Computed values

rev-vdW-DF2 predicts that the reaction MoO(PhEt)* → MoO* + PhEt* on Mo(110) (PhEt: ethylbenzene) (remark: this method missed its lab check; the saddle has no imaginary mode on a rigid slab) has an energy barrier for the surface reaction from the adsorbed initial state of 0.66 eV.

RPBE gives CH2 on the Ru(0001) surface covered by one monolayer of H occupying fcc threefold hollows (molecular adsorption, coverage 0.99 nm⁻²) (remark: not checked against measurements; a bond of the surface opens) a binding energy to the surface (negative if bound) of -3.48 eV.

r2SCAN+rVV10 gives adsorbed F2 on the clean p(2×2)-reconstructed Si0.5Ge0.5(100) surface with buckled dimers (coverage 0.82 per nm², reacted: split into 2 × F (on Si), 1 F-F bond opened) (remark: one random arrangement of the alloy) a closest bonding distance of adsorbate F to surface Si of 1.61 Å.

PBEsol ΔSCF on r2SCAN+rVV10 geometries predicts that an O atom (in C8H21HfO4; bonded to H, C and Hf; donating an H bond to O) of reacted Hf(OEt)4 (turned into C8H21HfO4 (with H from the slab, on O)) on α-cristobalite SiO2(101) with 4.9 single silanols per nm² (coverage 0.61 per nm²) (remark: its lab check passed, but had no case like this; other products may be lower) has a binding energy Eb of the oxygen 1s level with respect to the vacuum level of the surface without adsorbates (calibrated to one measured line) of 538.79 eV and an oxygen 1s core-electron binding energy shift (ΔCEBE) from the same level in the substrate of 0.85 eV.